First-principles data

BaCa₃Sn₂Sb₄ in C2 was studied in LDA (remark: doubtful: it includes the strain energy of another functional's geometry), where its energy of mixing from Ba2SnSb2 and Ca2SnSb2 in the Immm structure equals 22.28 meV/atom.